DFT results

BaAlGeH [P3m1] / r²SCANh / computed minimum direct band gap: 1.83 eV / density ρ: 4.61 g/cc / energy above the lowest-energy combination of other phases: -93 meV/atom
BaPb₄WO₈ [F4̄3m] / r2SCAN / computed minimum direct band gap: 3.20 eV